Calculations on In₂ClF (space group P2₁/m, No. 11) with r2SCAN+rVV10 yield a hole effective mass at 9° from the normal to the bc plane of 0.28 m₀, a hole eff. mass (9° from c) of 0.39 m₀ and a m*h,b of 0.68 m₀.

Calculations on TiTa₂Au (space group P4mm, No. 99) with DFT (r2SCAN) yield an energy width ΔE of the hyperbolic window of 0.00 eV and a mean ε2 over 800–2500 nm (interband only, no Drude term) of 45.

Calculations on K2N2Se (space group C2/c) with r2SCAN+rVV10 yield an effective hole mass 7° away from the [101] direction of 2.8 m₀, an effective hole mass 7° away from the [101̄] direction of 3.0 m₀ and a m*h,b of 3.0 m₀.

Calculations on ZnIrAsO₆ (space group P3̄1c, No. 163) with DFT (r2SCAN) yield a mean Bader charge on zinc atoms of 1.46 e, a mean Bader charge on iridium atoms of 2.03 e, a mean Bader charge on arsenic atoms of 2.80 e and a mean Bader charge on oxygen atoms of -1.05 e.

With DFT (r2SCAN), we obtain for ScPdGa (space group Pnma, No. 62) an imaginary part of the interband dielectric function at 0.5 eV of 75, an imaginary part of the interband dielectric function at 0.75 eV of 36, an imaginary part of the interband dielectric function at 1 eV of 18, an imaginary part of the interband dielectric function at 1.25 eV of 17, an imaginary part of the interband dielectric function at 1.5 eV of 16 and an imaginary part of the interband dielectric function at 2 eV of 13.

With DFT (r2SCAN), we obtain for EuCu₂ (space group Imma, No. 74) a net magnetization of 1.45 T and a degree of spin polarisation at the Fermi energy of 43 %.

With DFT (r2SCAN), we obtain for EuYSi₄N₇ (space group P6₃mc, No. 186) a mean Eu Bader volume of 18.9 Å^3, a mean Y Bader volume of 11.9 Å^3, a mean Si Bader volume of 3.4 Å^3 and a mean N Bader volume of 15.6 Å^3.

Calculations on La₃Ru₂Ga₉ (space group Immm, No. 71) with DFT (r2SCAN) yield a volume-specific absorption cross-section σ_abs/V of a small sphere in H₂O (400–700 nm) of 13 μm²/μm³ and a volume-specific absorption cross-section σ_abs/V of a small sphere in H₂O (700–1350 nm) of 4.0 μm²/μm³.